Calculated properties

CsRb2TcO4 (space group I-4) by HISS => computed band gap 2.94 eV
HfPdIn2 (space group P4/mmm) by PET-MAD-S 1.6 (machine-learned potential) => bulk modulus 99 GPa
Y4In2O (space group I4/mmm) by hybrid DFT (HSE06) => lowest optical phonon at the zone centre (negative if imaginary) 31.44 cm⁻¹
Hf4Ir4BiSb3 (space group P-43m) by MACE-MPA-0 (machine-learned potential) => shear modulus (Hill average) 73.98 GPa, Young's modulus (Hill average) 193.2 GPa, highest zone-centre vibration of the computed cell 178.2 cm⁻¹, energy of mixing from HfIrSb and HfIrBi in the F-43m structure 2.281 meV/atom, Poisson's ratio (Hill average) 0.306, longitudinal speed of sound in a polycrystal 4.458 km/s
ScPtCuZn (space group I-4m2), on the lattice of ScPtPdZn by DFT-PBEsol => lowest optical phonon at the zone centre (negative if imaginary) 101.2 cm⁻¹
Be2CdZn3Te6 (space group P3m1), sheared by +1.5% between the [1-100] and [11-20] axes by DFT (r2SCAN) => computed band gap 1.78 eV
MgHgSe2 (space group I-42d), -2% uniaxial strain along [001] by hybrid DFT (HSE06) => mean transverse strain 0.836 %
RhAsSe (space group P213), at 10 gigapascals by hybrid DFT (HSE06) => lowest optical phonon at the zone centre (negative if imaginary) 134.9 cm⁻¹
NiAu3 (space group P4/mmm), -4.5% biaxial strain in (001), no Poisson relaxation by hybrid DFT (HSE06) (remark: without LO-TO splitting) => highest zone-center phonon 256 cm-1
ScGaF6 (space group R-3) by PET-MAD-S 1.6 (machine-learned potential) (remark: without LO-TO splitting) => highest zone-center phonon 639 cm-1
Zr2Ir3In2 (space group R-3m) by mBEEF => volume 18.7 Å³/atom
NaH2SI (space group Pmma) by DFT (r2SCAN) => static dielectric constant 5.1
VCr2 (space group I4/mmm) by DFT (r2SCAN) => density of states within about 0.2 eV of the Fermi level 0.478 states/eV per atom, mean Fermi velocity 5.473 10⁵ m/s, shear modulus (Hill average) 105.8 GPa, Young's modulus (Hill average) 278.9 GPa, elastic constant C11 484.3 GPa, elastic constant C12 141.0 GPa
InGa3AlAs2Sb3 (space group Cm), at 1.5 gigapascals by hybrid DFT (HSE06) => lattice constant a 13.99 Å, lattice constant b 4.229 Å, lattice constant c 10.40 Å, density 5.364 g/cm³, mean distance to the nearest neighbour 2.545 Å, shortest distance from In to its first shell of neighbours 2.748 Å
Sc3In3GaN7 (space group R3m) by DFT-PBEsol => bulk modulus 198 GPa
CaZnSi (space group C2/m), using the CaZnAl cell parameters by DFT-PBEsol => electron-phonon coupling constant λ 0.384, electrons' mean free path at 300 K 7.358 nm